Relaxed structures from a DFT study of C on P's site in GaAl3P4 (P-43m)

They can include metastable forms and reference structures, such as a clean host or a free molecule. Learned potentials proposed many of the starting structures, and made any amorphous part.

A periodic cell (Al18CGa6P23, charge -1), relaxed in r2SCAN with forces of up to 0.12 eV/Å left:
48
Lattice="-5.4726 -5.4726 5.4726 -5.4726 5.4726 5.4726 -5.4726 0 -10.9453" pbc="T T T"
P -6.799 -1.314 -9.582
Al -8.201 -0.036 -8.159
P -6.801 1.388 -6.883
P -9.561 -1.43 -6.779
Ga -5.519 -0.037 -5.482
Al -8.196 2.747 -5.5
Ga -10.747 -5.275 -5.264
Al -8.422 -2.945 -5.261
C -9.568 -4.094 -4.087
P -12.268 -1.424 -4.079
P -6.911 -1.421 -4.12
P -9.589 1.381 -4.104
P -4.137 1.367 -4.097
Al -10.76 -2.945 -2.936
Al -5.503 -2.733 -2.741
Al -13.658 -0.032 -2.726
Al -8.228 -0.017 -2.737
Al -2.73 0.027 -2.703
Al -10.984 2.745 -2.709
P -6.91 -4.114 -1.424
P -9.617 -1.42 -1.424
P -4.116 -1.364 -1.364
P -6.86 1.376 -1.368
P -9.573 4.162 -1.428
P -15.072 -1.311 -1.313
P -12.385 1.395 -1.325
Ga -10.983 -0.036 -0.052
Al -8.236 -2.736 -0.019
Ga -5.483 0.016 0.02
Al -8.235 2.775 -0.028
P -9.605 1.37 1.33
P -6.856 -1.376 1.374
P -12.387 -1.314 1.383
P -4.103 1.372 1.413
P -6.857 4.121 1.372
Al -13.895 0.204 2.534
Al -10.992 -2.704 2.722
Al -8.23 0.016 2.724
Al -5.478 -2.74 2.761
Al -5.476 2.775 2.771
P -9.593 -1.366 4.103
P -6.853 1.375 4.109
P -6.8 -4.117 4.167
Ga -10.98 0.025 5.444
Al -8.204 -2.731 5.483
Ga -5.479 -0.021 5.474
Al -8.192 2.77 5.49
P -9.571 1.366 6.84

A periodic cell (Al18CGa6P23, charge +1), relaxed in r2SCAN with forces of up to 0.15 eV/Å left:
48
Lattice="-5.4726 -5.4726 5.4726 -5.4726 5.4726 5.4726 -5.4726 0 -10.9453" pbc="T T T"
Al -8.293 -0.035 -8.119
P -6.905 1.367 -6.837
P -9.608 -1.439 -6.731
Ga -5.412 0.049 -5.549
Al -8.261 2.729 -5.431
Al -8.342 -2.7 -5.099
P -6.679 -1.314 -4.177
P -9.624 1.348 -4.06
C -9.218 -3.427 -3.429
Al -11.084 -2.926 -2.923
Al -8.125 -0.051 -2.855
Al -2.788 0.025 -2.795
Al -13.692 0.014 -2.69
Al -10.951 2.749 -2.668
P -9.162 -2.019 -2.031
P -9.534 4.206 -1.468
P -4.074 -1.348 -1.368
P -6.868 1.346 -1.405
P -12.45 1.465 -1.274
Al -8.096 -2.822 -0.067
Al -8.204 2.792 -0.091
Ga -5.487 -0.003 -0.021
Ga -11.235 0.239 0.241
P -9.586 -4.028 1.319
P -6.843 -1.378 1.343
P -9.525 1.38 1.321
P -1.436 -1.402 1.438
P -12.463 -1.29 1.431
P -4.131 1.332 1.39
P -6.859 4.104 1.358
Al -10.996 -2.705 2.714
Al -5.47 -2.734 2.742
Al -8.211 -0.033 2.721
Al -13.792 0.376 2.738
Al -5.53 2.699 2.714
Al -10.901 2.763 2.74
P -6.892 -4.083 4.091
P -9.576 -1.409 4.084
P -12.145 1.313 4.133
P -6.875 1.351 4.11
P -4.128 4.074 4.102
Ga -5.805 5.188 5.225
Al -8.263 -2.749 5.498
Ga -10.883 -0.062 5.491
Ga -5.514 -0.012 5.491
Al -8.253 2.701 5.478
P -6.906 -1.37 6.847
P -9.584 1.343 6.876

A periodic cell (Al18CGa6P23, charge +3), relaxed in r2SCAN with forces of up to 0.11 eV/Å left:
48
Lattice="-5.4726 -5.4726 5.4726 -5.4726 5.4726 5.4726 -5.4726 0 -10.9453" pbc="T T T"
P -6.895 -1.406 -9.496
P -6.868 1.404 -6.866
P -9.605 -1.406 -6.739
Ga -5.396 0.064 -5.628
Al -8.276 2.7 -5.429
Al -8.326 -2.694 -5.187
P -6.639 -1.319 -4.293
P -9.582 1.263 -4.011
P -4.21 1.368 -4.046
C -9.226 -3.452 -3.491
Al -11.112 -3.037 -3.076
Al -7.97 -0.103 -2.864
Al -13.712 -0.015 -2.673
Al -2.801 0.017 -2.712
Al -10.935 2.719 -2.681
Al -5.577 2.791 -2.708
P -8.611 -2.413 -2.076
P -6.833 -3.932 -1.506
P -9.525 4.199 -1.498
P -6.869 1.336 -1.369
P -4.092 -1.356 -1.321
P -12.451 1.451 -1.299
Al -8.216 2.799 -0.1
Ga -5.49 0.003 0.006
Al -8.231 -2.845 0.223
Ga -11.256 0.294 0.268
P -9.509 1.383 1.31
P -6.862 -1.363 1.387
P -12.453 -1.302 1.395
P -4.15 1.349 1.401
P -6.914 4.141 1.363
Al -13.837 0.276 2.627
Al -10.813 2.852 2.634
Al -5.548 2.719 2.713
Al -5.477 -2.714 2.782
Al -8.225 0.004 2.755
Al -2.81 -0.022 2.808
P -6.919 -4.036 4.124
P -9.667 -1.311 4.098
P -6.877 1.371 4.125
P -4.15 4.065 4.121
Ga -5.838 5.186 5.216
Al -8.324 -2.696 5.518
Ga -5.503 0.006 5.48
Al -8.248 2.704 5.498
Ga -10.935 0.016 5.589
P -6.884 -1.352 6.85
P -9.594 1.378 6.907

A periodic cell (Al18CGa6P23, atomic moments summing to 0.5 μB), relaxed in r2SCAN with forces of up to 0.13 eV/Å left:
48
Lattice="-5.4726 -5.4726 5.4726 -5.4726 5.4726 5.4726 -5.4726 0 -10.9453" pbc="T T T"
Ga -5.504 -0.003 -10.901
P -6.906 1.35 -6.848
P -9.614 -1.452 -6.738
Ga -5.417 0.041 -5.545
Al -8.277 2.736 -5.475
Al -8.37 -2.728 -5.104
P -6.705 -1.322 -4.18
P -9.625 1.355 -4.069
C -9.231 -3.405 -3.407
Al -11.09 -2.962 -2.961
Al -8.136 -0.04 -2.847
Al -2.76 0.017 -2.767
Al -13.718 -0.021 -2.692
Al -10.995 2.751 -2.686
P -9.212 -1.951 -1.967
P -9.551 4.192 -1.478
P -4.085 -1.366 -1.38
P -6.86 1.35 -1.405
P -12.466 1.442 -1.283
Al -8.107 -2.816 -0.064
Al -8.208 2.791 -0.099
Ga -5.478 -0.008 -0.019
Ga -11.213 0.193 0.191
P -9.579 -4.046 1.326
P -6.842 -1.383 1.342
P -9.532 1.372 1.308
P -6.863 4.098 1.348
P -1.424 -1.392 1.406
P -12.469 -1.302 1.412
P -4.13 1.333 1.392
Al -10.998 -2.707 2.701
Al -8.213 -0.035 2.714
Al -13.825 0.368 2.71
Al -5.522 2.716 2.728
Al -10.921 2.751 2.728
Al -5.497 -2.757 2.756
Al -2.807 -0.073 2.805
P -6.873 -4.121 4.106
P -9.582 -1.409 4.075
P -12.171 1.304 4.121
P -6.878 1.345 4.099
P -4.163 4.084 4.106
Al -8.25 -2.769 5.465
Ga -10.886 -0.055 5.489
Ga -5.513 -0.017 5.484
Al -8.229 2.72 5.477
P -6.91 -1.38 6.832
P -9.581 1.351 6.866

A periodic cell (Al18CGa6P23, charge +2, atomic moments summing to 0.5 μB), relaxed in r2SCAN with forces of up to 0.19 eV/Å left:
48
Lattice="-5.4726 -5.4726 5.4726 -5.4726 5.4726 5.4726 -5.4726 0 -10.9453" pbc="T T T"
P -6.908 -1.396 -9.506
P -6.885 1.376 -6.833
P -9.613 -1.423 -6.739
Ga -5.412 0.047 -5.537
Al -8.265 2.741 -5.437
Al -8.343 -2.686 -5.145
P -6.687 -1.323 -4.174
P -9.638 1.357 -4.074
C -9.184 -3.415 -3.426
Al -11.102 -2.992 -2.987
Al -8.123 0 -2.883
Al -2.786 0.024 -2.781
Al -13.699 0.004 -2.69
Al -10.962 2.752 -2.667
Al -5.535 2.778 -2.735
P -9.005 -2.096 -2.103
P -9.552 4.201 -1.455
P -4.077 -1.343 -1.359
P -6.879 1.346 -1.394
P -12.457 1.457 -1.276
Al -8.207 2.8 -0.082
Al -8.104 -2.861 -0.002
Ga -5.49 -0.006 -0.02
Ga -11.257 0.288 0.29
P -9.612 -4.037 1.346
P -6.85 -1.379 1.344
P -9.518 1.386 1.333
P -12.47 -1.285 1.434
P -4.137 1.335 1.389
P -6.866 4.114 1.359
Al -5.466 -2.734 2.739
Al -8.213 -0.034 2.731
Al -5.538 2.698 2.706
Al -10.884 2.77 2.742
Al -2.821 -0.027 2.813
Al -13.796 0.337 2.753
P -6.888 -4.073 4.095
P -9.58 -1.399 4.092
P -12.15 1.322 4.124
P -6.883 1.357 4.106
P -4.131 4.067 4.093
Ga -5.82 5.166 5.2
Al -8.271 -2.75 5.5
Ga -10.883 -0.054 5.508
Ga -5.522 -0.001 5.473
Al -8.254 2.703 5.479
P -6.883 -1.372 6.851
P -9.578 1.345 6.877

A periodic cell (Al36CGa12P47, charge -1), relaxed in r2SCAN:
96
Lattice="5.4726 10.9453 5.4726 5.4726 5.4726 -10.9453 -5.4726 10.9453 -5.4726" pbc="T T T"
Al -0.002 13.691 -13.676
P 1.384 15.09 -12.37
Al 2.721 13.7 -10.978
Ga -0.01 16.4 -10.973
Al 2.739 19.145 -10.97
Al 2.763 8.199 -10.947
P 4.158 9.51 -9.561
P 1.375 12.308 -9.569
P -1.37 15.036 -9.573
P 4.095 15.04 -9.581
P 1.366 17.776 -9.591
P 4.106 20.506 -9.583
Al 5.678 8.001 -8.408
Al 2.766 5.455 -8.207
Al -2.733 10.927 -8.179
Al 2.767 10.9 -8.224
Al -0.03 13.656 -8.176
Al 5.479 13.673 -8.218
Al 2.72 16.405 -8.214
Al 0 19.134 -8.216
Al 5.474 19.141 -8.208
Al 2.739 21.875 -8.216
P 4.157 6.851 -6.903
P 6.833 9.513 -6.896
P 4.102 12.306 -6.855
P 1.372 9.563 -6.843
P -1.428 12.325 -6.79
P 1.359 15.037 -6.833
P 6.845 15.042 -6.84
P 4.091 17.776 -6.845
P 1.364 20.512 -6.844
P 6.846 20.507 -6.839
P 4.1 23.25 -6.847
Al -2.73 8.219 -5.474
Al 2.77 8.183 -5.504
Ga -0.027 10.928 -5.484
Ga 5.489 10.909 -5.515
Al 2.729 13.66 -5.472
Al 8.249 13.704 -5.467
Ga -0.043 16.381 -5.456
Ga 5.479 16.417 -5.47
Al 2.722 19.135 -5.466
Ga 5.473 21.88 -5.469
Al 2.734 24.615 -5.47
Ga -5.266 11.136 -5.269
Al -2.937 13.471 -5.266
P 1.376 6.836 -4.099
P -1.423 9.619 -4.09
P 4.112 9.564 -4.115
C -4.084 12.319 -4.087
P 1.356 12.302 -4.105
P 6.859 12.304 -4.127
P -1.424 14.985 -4.113
P 4.101 15.039 -4.111
P 9.631 15.086 -4.115
P 1.345 17.776 -4.086
P 6.855 17.779 -4.098
P 4.093 20.509 -4.101
Al -2.937 11.135 -2.938
Al -0.033 8.226 -2.752
Al 2.733 10.932 -2.751
Al 5.478 13.663 -2.752
Al -0.003 2.726 -2.711
Al 2.721 5.428 -2.706
Al -0.024 13.672 -2.734
Al -2.734 16.386 -2.734
Al 2.73 16.402 -2.734
Al 5.476 19.141 -2.74
Al 0.005 19.177 -2.697
P -1.374 6.833 -1.373
P 4.091 6.834 -1.371
P 1.364 9.568 -1.379
P -1.423 12.293 -1.424
P 4.103 12.303 -1.38
P 1.363 15.034 -1.367
P 6.845 15.036 -1.38
P -1.373 17.777 -1.373
P 4.099 17.778 -1.374
P 1.385 4.036 -1.317
P 1.359 20.556 -1.316
Ga -0.005 5.439 -0.007
Al 2.726 8.2 0.005
Ga -0.031 10.944 -0.032
Ga 5.477 10.944 0.008
Al 2.737 13.668 0.001
Ga 0.005 16.419 0.006
Ga 5.476 16.408 -0.001
P 1.368 6.823 1.369
P 4.104 9.569 1.371
P 1.369 12.297 1.369
P 6.85 12.307 1.383
P 4.107 15.035 1.371
P 1.374 17.791 1.374
Al 2.734 16.408 2.733
Al 2.765 10.944 2.764
P 4.15 12.291 4.15

A periodic cell (Al18CGa6P23, charge -1), relaxed in HSE06:
48
Lattice="-5.4726 -5.4726 5.4726 -5.4726 5.4726 5.4726 -5.4726 0 -10.9453" pbc="T T T"
P -6.803 -1.316 -9.575
Al -8.204 -0.035 -8.159
P -6.804 1.385 -6.884
P -9.57 -1.428 -6.783
Ga -5.52 -0.035 -5.479
Al -8.195 2.744 -5.496
Ga -10.75 -5.274 -5.266
Al -8.423 -2.944 -5.265
C -9.573 -4.091 -4.089
P -12.274 -1.425 -4.08
P -6.911 -1.422 -4.114
P -9.589 1.379 -4.099
P -4.136 1.369 -4.09
Al -10.756 -2.942 -2.934
Al -5.504 -2.732 -2.74
Al -13.663 -0.03 -2.732
Al -8.223 -0.013 -2.736
Al -2.73 0.026 -2.702
Al -10.987 2.743 -2.706
P -6.911 -4.11 -1.424
P -9.599 -1.424 -1.424
P -4.114 -1.367 -1.366
P -6.86 1.379 -1.368
P -9.579 4.16 -1.427
P -15.063 -1.316 -1.316
P -12.383 1.382 -1.326
Al -8.231 -2.74 -0.012
Ga -10.976 -0.038 -0.047
Ga -5.482 0.015 0.016
Al -8.235 2.778 -0.031
P -9.599 1.376 1.334
P -6.855 -1.377 1.375
P -12.386 -1.314 1.38
P -4.106 1.373 1.413
P -6.86 4.119 1.374
Al -13.899 0.205 2.532
Al -10.993 -2.701 2.724
Al -8.227 0.017 2.723
Al -5.476 -2.741 2.757
Al -5.476 2.777 2.771
P -9.588 -1.366 4.1
P -6.854 1.376 4.106
P -6.805 -4.11 4.161
Ga -10.982 0.022 5.441
Al -8.206 -2.733 5.483
Ga -5.483 -0.019 5.477
Al -8.188 2.772 5.489
P -9.571 1.369 6.832

A periodic cell (Al18CGa6P23, net moment 1 μB), relaxed in HSE06:
48
Lattice="-5.4726 -5.4726 5.4726 -5.4726 5.4726 5.4726 -5.4726 0 -10.9453" pbc="T T T"
P -6.8 -1.309 -9.584
Al -8.201 -0.04 -8.161
P -6.798 1.398 -6.884
P -9.561 -1.422 -6.777
Ga -5.518 -0.046 -5.483
Al -8.197 2.742 -5.496
Ga -10.749 -5.279 -5.259
Al -8.424 -2.952 -5.263
C -9.575 -4.089 -4.088
P -12.263 -1.417 -4.076
P -6.916 -1.412 -4.122
P -9.59 1.388 -4.103
P -4.141 1.37 -4.099
Al -10.752 -2.948 -2.934
Al -5.505 -2.739 -2.742
Al -13.662 -0.04 -2.728
Al -8.228 -0.011 -2.737
Al -2.729 0.02 -2.703
Al -10.985 2.74 -2.71
P -6.91 -4.114 -1.426
P -9.61 -1.415 -1.425
P -4.118 -1.36 -1.365
P -6.859 1.38 -1.367
P -9.574 4.169 -1.432
P -15.073 -1.305 -1.309
P -12.386 1.398 -1.322
Al -8.232 -2.748 -0.017
Ga -10.986 -0.047 -0.046
Ga -5.484 0.012 0.016
Al -8.235 2.772 -0.03
P -9.606 1.375 1.329
P -6.856 -1.372 1.372
P -12.389 -1.307 1.386
P -4.103 1.378 1.413
P -6.856 4.126 1.371
Al -13.902 0.202 2.529
Al -10.991 -2.708 2.725
Al -8.225 0.013 2.726
Al -5.477 -2.747 2.759
Al -5.475 2.772 2.772
P -9.589 -1.361 4.104
P -6.851 1.38 4.11
P -6.801 -4.116 4.164
Ga -10.982 0.019 5.439
Al -8.201 -2.739 5.484
Ga -5.478 -0.02 5.478
Al -8.192 2.764 5.49
P -9.569 1.368 6.842

A periodic cell (Al18CGa6P23, charge +1), relaxed in HSE06:
48
Lattice="-5.4726 -5.4726 5.4726 -5.4726 5.4726 5.4726 -5.4726 0 -10.9453" pbc="T T T"
P -6.907 -1.407 -9.491
Al -8.297 -0.034 -8.116
P -6.905 1.363 -6.834
P -9.599 -1.449 -6.729
Ga -5.405 0.048 -5.55
Al -8.259 2.729 -5.431
Al -8.342 -2.704 -5.095
P -6.683 -1.313 -4.182
P -9.618 1.345 -4.063
C -9.222 -3.429 -3.428
Al -11.084 -2.926 -2.922
Al -8.125 -0.052 -2.855
Al -2.789 0.026 -2.79
Al -5.525 2.764 -2.757
Al -5.437 -2.71 -2.735
Al -13.687 0.01 -2.694
Al -10.938 2.745 -2.665
P -9.16 -2.021 -2.029
P -9.526 4.211 -1.475
P -4.081 -1.352 -1.37
P -6.875 1.348 -1.405
P -12.459 1.477 -1.286
Al -8.092 -2.828 -0.068
Al -8.212 2.792 -0.093
Ga -5.49 0.001 -0.023
Ga -11.253 0.256 0.246
P -9.583 -4.027 1.322
P -6.847 -1.379 1.341
P -9.528 1.381 1.324
P -12.463 -1.293 1.436
P -4.134 1.331 1.394
P -6.87 4.099 1.361
Al -5.466 -2.729 2.738
Al -8.212 -0.032 2.721
Al -13.79 0.379 2.735
Al -5.528 2.704 2.714
P -6.89 -4.072 4.089
P -9.572 -1.414 4.08
P -12.14 1.302 4.135
P -6.879 1.357 4.104
P -4.125 4.077 4.104
Ga -5.816 5.181 5.224
Al -8.265 -2.749 5.505
Ga -10.878 -0.074 5.5
Ga -5.508 -0.007 5.478
Al -8.249 2.706 5.478
P -6.897 -1.366 6.836
P -9.576 1.347 6.876

A periodic cell (Al18CGa6P23, charge +3), relaxed in HSE06 with forces of up to 0.17 eV/Å left:
48
Lattice="-5.4726 -5.4726 5.4726 -5.4726 5.4726 5.4726 -5.4726 0 -10.9453" pbc="T T T"
P -6.899 -1.409 -9.486
Al -8.279 -0.018 -8.132
P -6.878 1.416 -6.859
P -9.601 -1.414 -6.745
Ga -5.395 0.064 -5.643
Al -8.288 2.697 -5.417
Al -8.33 -2.694 -5.186
P -6.637 -1.32 -4.302
P -9.587 1.25 -4.006
P -4.228 1.357 -4.04
C -9.225 -3.449 -3.486
Al -11.111 -3.044 -3.073
Al -7.966 -0.105 -2.869
Al -13.71 -0.013 -2.676
Al -2.799 0.026 -2.709
Al -10.931 2.715 -2.686
Al -5.581 2.793 -2.701
P -8.596 -2.416 -2.075
P -6.83 -3.925 -1.515
P -9.521 4.194 -1.509
P -6.875 1.335 -1.371
P -4.088 -1.355 -1.324
P -12.458 1.464 -1.308
Al -8.219 2.8 -0.106
Ga -5.486 0.009 0.001
Al -8.232 -2.863 0.23
Ga -11.27 0.313 0.278
P -9.501 1.382 1.312
P -6.863 -1.36 1.376
P -12.455 -1.306 1.398
P -4.141 1.347 1.402
P -6.927 4.133 1.371
Al -13.837 0.277 2.626
Al -10.809 2.857 2.629
Al -5.538 2.72 2.707
Al -5.486 -2.713 2.78
Al -8.223 -0.001 2.758
P -6.918 -4.032 4.133
P -9.673 -1.305 4.104
P -6.873 1.376 4.114
P -4.142 4.062 4.118
Ga -5.843 5.174 5.212
Al -8.323 -2.691 5.52
Ga -5.502 0.004 5.47
Al -8.241 2.705 5.494
Ga -10.935 0.01 5.612
P -6.876 -1.352 6.851
P -9.588 1.39 6.911

A periodic cell (Al18CGa6P23, net moment 1 μB), relaxed in HSE06 with forces of up to 0.15 eV/Å left:
48
Lattice="-5.4726 -5.4726 5.4726 -5.4726 5.4726 5.4726 -5.4726 0 -10.9453" pbc="T T T"
Ga -5.489 -0.001 -10.898
P -6.913 1.351 -6.847
P -9.608 -1.454 -6.742
Ga -5.418 0.038 -5.554
Al -8.276 2.745 -5.475
Al -8.38 -2.731 -5.105
P -6.711 -1.326 -4.19
P -9.623 1.359 -4.075
C -9.234 -3.402 -3.405
Al -11.088 -2.955 -2.953
Al -8.136 -0.04 -2.854
Al -2.766 0.024 -2.765
Al -5.456 -2.719 -2.744
Al -13.714 -0.027 -2.681
Al -10.988 2.755 -2.693
P -9.202 -1.953 -1.968
P -9.545 4.191 -1.482
P -4.087 -1.368 -1.381
P -6.866 1.352 -1.411
P -12.467 1.46 -1.288
Al -8.099 -2.818 -0.064
Al -8.213 2.789 -0.098
Ga -5.478 -0.002 -0.024
Ga -11.242 0.218 0.213
P -9.579 -4.047 1.317
P -6.837 -1.382 1.343
P -9.537 1.373 1.314
P -1.416 -1.391 1.396
P -12.47 -1.304 1.428
P -4.123 1.329 1.387
P -6.874 4.092 1.357
Al -10.991 -2.709 2.702
Al -8.21 -0.034 2.717
Al -13.833 0.369 2.707
Al -5.518 2.709 2.722
Al -5.493 -2.762 2.758
Al -2.802 -0.075 2.799
P -6.864 -4.131 4.108
P -9.578 -1.41 4.079
P -12.173 1.293 4.117
P -6.881 1.352 4.102
P -4.172 4.08 4.104
Al -8.241 -2.774 5.465
Ga -10.891 -0.064 5.497
Ga -5.51 -0.017 5.478
Al -8.235 2.719 5.485
P -6.908 -1.376 6.83
P -9.577 1.339 6.872

A periodic cell (Al18CGa6P23, charge +2, net moment 1 μB), relaxed in HSE06 with forces of up to 0.25 eV/Å left:
48
Lattice="-5.4726 -5.4726 5.4726 -5.4726 5.4726 5.4726 -5.4726 0 -10.9453" pbc="T T T"
P -6.91 -1.402 -9.498
P -6.885 1.379 -6.827
P -9.605 -1.43 -6.749
Ga -5.408 0.044 -5.54
Al -8.266 2.746 -5.436
Al -8.348 -2.684 -5.147
P -6.688 -1.327 -4.178
P -9.638 1.359 -4.08
C -9.184 -3.41 -3.421
Al -11.106 -2.993 -2.988
Al -8.122 0.004 -2.897
Al -2.787 0.026 -2.779
Al -13.692 0.003 -2.686
Al -10.953 2.753 -2.668
Al -5.537 2.777 -2.732
P -8.991 -2.099 -2.105
P -9.542 4.201 -1.459
P -4.079 -1.345 -1.359
P -6.888 1.345 -1.398
P -12.461 1.475 -1.284
Al -8.209 2.799 -0.083
Al -8.097 -2.871 0.004
Ga -5.495 -0.003 -0.022
Ga -11.276 0.307 0.3
P -9.614 -4.037 1.349
P -6.855 -1.376 1.345
P -9.52 1.39 1.336
P -12.473 -1.287 1.443
P -4.14 1.331 1.39
P -6.872 4.11 1.363
Al -5.467 -2.734 2.734
Al -8.218 -0.034 2.733
Al -5.537 2.697 2.705
Al -10.889 2.769 2.747
Al -2.818 -0.021 2.814
Al -13.797 0.338 2.755
P -6.889 -4.068 4.093
P -9.576 -1.407 4.094
P -12.15 1.312 4.127
P -6.885 1.358 4.104
P -4.132 4.067 4.09
Ga -5.829 5.159 5.196
Al -8.268 -2.753 5.508
Ga -10.878 -0.062 5.515
Ga -5.513 -0.002 5.461
Al -8.253 2.703 5.48
P -6.876 -1.366 6.845
P -9.57 1.345 6.882

A periodic cell (Al18CGa6P23, charge -1), relaxed in DD-RSH-CAM:
48
Lattice="-5.4726 -5.4726 5.4726 -5.4726 5.4726 5.4726 -5.4726 0 -10.9453" pbc="T T T"
P -6.805 -1.319 -9.575
Al -8.204 -0.036 -8.158
P -6.806 1.388 -6.888
P -9.567 -1.431 -6.784
Ga -5.521 -0.035 -5.48
Al -8.195 2.744 -5.497
Ga -10.749 -5.273 -5.265
Al -8.423 -2.944 -5.263
C -9.568 -4.087 -4.084
P -12.276 -1.429 -4.077
P -6.914 -1.424 -4.112
P -9.587 1.382 -4.097
P -4.134 1.372 -4.088
Al -10.754 -2.941 -2.934
Al -5.505 -2.732 -2.74
Al -13.663 -0.031 -2.731
Al -8.223 -0.012 -2.737
Al -2.731 0.026 -2.702
Al -10.988 2.744 -2.706
P -6.913 -4.108 -1.426
P -9.596 -1.426 -1.426
P -4.112 -1.369 -1.368
P -6.862 1.381 -1.371
P -9.576 4.158 -1.431
P -15.063 -1.319 -1.318
P -12.387 1.385 -1.327
Al -8.231 -2.74 -0.013
Ga -10.977 -0.038 -0.048
Ga -5.482 0.015 0.017
Al -8.235 2.778 -0.031
P -9.597 1.379 1.336
P -6.858 -1.38 1.377
P -12.39 -1.316 1.383
P -4.103 1.375 1.416
P -6.862 4.117 1.376
Al -13.899 0.207 2.532
Al -10.993 -2.7 2.724
Al -8.228 0.017 2.722
Al -5.477 -2.741 2.758
Al -5.477 2.776 2.77
P -9.585 -1.369 4.098
P -6.856 1.379 4.103
P -6.807 -4.111 4.159
Ga -10.982 0.022 5.441
Al -8.205 -2.734 5.483
Ga -5.484 -0.019 5.477
Al -8.189 2.771 5.488
P -9.568 1.37 6.836

A periodic cell (Al18CGa6P23, net moment 1 μB), relaxed in DD-RSH-CAM with forces of up to 0.10 eV/Å left:
48
Lattice="-5.4726 -5.4726 5.4726 -5.4726 5.4726 5.4726 -5.4726 0 -10.9453" pbc="T T T"
P -6.805 -1.314 -9.578
Al -8.201 -0.038 -8.161
P -6.804 1.404 -6.889
P -9.555 -1.428 -6.784
Ga -5.517 -0.047 -5.484
Al -8.197 2.743 -5.496
Ga -10.749 -5.28 -5.26
Al -8.424 -2.952 -5.263
C -9.57 -4.084 -4.083
P -12.268 -1.422 -4.07
P -6.922 -1.418 -4.116
P -9.585 1.394 -4.097
P -4.136 1.375 -4.094
Al -10.753 -2.948 -2.934
Al -5.505 -2.739 -2.742
Al -13.662 -0.039 -2.728
Al -8.228 -0.01 -2.737
Al -2.729 0.022 -2.703
Al -10.986 2.74 -2.71
P -6.915 -4.109 -1.43
P -9.604 -1.421 -1.431
P -4.112 -1.366 -1.371
P -6.865 1.386 -1.372
P -9.568 4.163 -1.438
P -15.067 -1.311 -1.315
P -12.391 1.403 -1.327
Al -8.232 -2.747 -0.017
Ga -10.986 -0.048 -0.047
Ga -5.483 0.011 0.015
Al -8.235 2.773 -0.03
P -9.601 1.38 1.334
P -6.861 -1.377 1.378
P -12.394 -1.312 1.392
P -4.097 1.383 1.418
P -6.862 4.12 1.377
Al -13.902 0.203 2.529
Al -10.991 -2.708 2.725
Al -8.225 0.014 2.726
Al -5.477 -2.747 2.759
Al -5.476 2.772 2.772
P -9.583 -1.367 4.097
P -6.856 1.385 4.105
P -6.807 -4.111 4.159
Ga -10.981 0.018 5.439
Al -8.201 -2.738 5.484
Ga -5.477 -0.021 5.477
Al -8.193 2.765 5.49
P -9.564 1.374 6.847

A periodic cell (Al18CGa6P23, charge +1), relaxed in DD-RSH-CAM with forces of up to 0.12 eV/Å left:
48
Lattice="-5.4726 -5.4726 5.4726 -5.4726 5.4726 5.4726 -5.4726 0 -10.9453" pbc="T T T"
P -6.907 -1.409 -9.484
Al -8.298 -0.036 -8.114
P -6.911 1.364 -6.834
P -9.597 -1.454 -6.728
Ga -5.407 0.047 -5.55
Al -8.259 2.73 -5.429
Al -8.344 -2.707 -5.093
P -6.686 -1.317 -4.177
P -9.616 1.348 -4.06
C -9.225 -3.426 -3.425
Al -11.091 -2.926 -2.922
Al -8.128 -0.054 -2.852
Al -2.788 0.029 -2.788
Al -5.527 2.766 -2.759
Al -13.686 0.011 -2.693
Al -10.938 2.744 -2.663
P -9.162 -2.026 -2.035
P -9.523 4.21 -1.479
P -4.078 -1.356 -1.373
P -6.878 1.351 -1.409
P -12.459 1.478 -1.285
Al -8.095 -2.826 -0.069
Al -8.212 2.793 -0.095
Ga -5.49 0.002 -0.023
Ga -11.238 0.239 0.229
P -9.581 -4.024 1.325
P -6.849 -1.381 1.344
P -9.523 1.38 1.321
P -12.466 -1.293 1.437
P -4.132 1.334 1.398
P -6.875 4.097 1.364
Al -5.465 -2.728 2.738
Al -8.212 -0.032 2.72
Al -13.791 0.382 2.732
Al -5.526 2.706 2.715
Al -10.906 2.759 2.734
P -6.89 -4.067 4.088
P -9.571 -1.417 4.076
P -12.144 1.306 4.132
P -6.882 1.361 4.101
P -4.12 4.077 4.103
Ga -5.807 5.19 5.233
Al -8.267 -2.749 5.504
Ga -10.879 -0.075 5.5
Ga -5.508 -0.006 5.477
Al -8.247 2.709 5.48
P -6.901 -1.367 6.836
P -9.574 1.349 6.878

A periodic cell (Al18CGa6P23, charge +3), relaxed in DD-RSH-CAM with forces of up to 0.12 eV/Å left:
48
Lattice="-5.4726 -5.4726 5.4726 -5.4726 5.4726 5.4726 -5.4726 0 -10.9453" pbc="T T T"
P -6.899 -1.411 -9.48
Al -8.28 -0.019 -8.13
P -6.883 1.417 -6.859
P -9.599 -1.419 -6.745
Ga -5.394 0.064 -5.644
Al -8.288 2.696 -5.414
Al -8.33 -2.698 -5.184
P -6.639 -1.325 -4.3
P -9.584 1.25 -4.002
P -4.228 1.358 -4.032
C -9.227 -3.447 -3.483
Al -11.116 -3.043 -3.072
Al -7.966 -0.107 -2.867
Al -13.709 -0.013 -2.676
Al -2.796 0.028 -2.706
Al -10.931 2.714 -2.685
Al -5.583 2.796 -2.7
P -8.6 -2.42 -2.081
P -6.836 -3.917 -1.52
P -9.517 4.192 -1.514
P -6.877 1.337 -1.374
P -4.084 -1.359 -1.326
P -12.459 1.465 -1.309
Al -8.217 2.801 -0.108
Ga -5.486 0.009 0.002
Al -8.242 -2.861 0.227
Ga -11.258 0.3 0.266
P -9.493 1.383 1.31
P -6.868 -1.365 1.376
P -12.459 -1.307 1.399
P -4.139 1.349 1.406
P -6.93 4.132 1.374
Al -13.838 0.278 2.624
Al -10.805 2.854 2.626
Al -5.537 2.723 2.708
Al -5.485 -2.712 2.779
Al -8.223 -0.002 2.757
P -6.918 -4.025 4.133
P -9.672 -1.306 4.103
P -6.877 1.38 4.11
P -4.136 4.06 4.118
Ga -5.835 5.181 5.22
Al -8.325 -2.69 5.52
Ga -5.502 0.007 5.468
Al -8.239 2.706 5.496
Ga -10.94 0.014 5.608
P -6.879 -1.352 6.851
P -9.585 1.391 6.913
